crystal  symmetry  theory  average volume per atom [Å³ per atom]
rhombohedral NbSbF  R3m  PET-MAD-S 1.6 (machine-learned potential)  20